First-principles data

O vacancy in C16H12K2O6 (P21/c) (site 4e at 0.42 0.24 0.42, in equilibrium with the phases into which the crystal would decompose) was studied in r2SCAN+rVV10 with HSE06 band edges (remark: Its formation energy is below zero at every Fermi level, so either the crystal takes up this defect in bulk, or a competing phase that would limit it isn't listed), where its formation energy in the 0 charge state with the Fermi level at the valence band maximum equals -0.52 eV and its formation energy in the -1 charge state with the Fermi level at the valence band maximum equals 4.40 eV.